bismuth scandium nitride (BiSc3N4) (C2/m); GGA-PBEsol; hole eff. mass (directional harmonic avg.): 0.403 m0
Mg2HfZrO6 (Fm-3m); GGA-PBEsol (remark: doubtful); hole eff. mass (directional harmonic avg.): 1.610 m0
strontium zirconium titanium oxide (Sr4ZrTi3O12) (Pmmm), at p = 6 GPa; GGA-PBEsol; hole eff. mass (directional harmonic avg.): 1.227 m0
ordered Ge0.25Si0.75O2 (C2), under uniaxial strain of -0.5% in the [010] direction; optB88-vdW; hole eff. mass (directional harmonic avg.): 2.444 m0; E_strain: 0.065 meV/atom; applied uniaxial stress (σ > 0 for tension): -0.248 GPa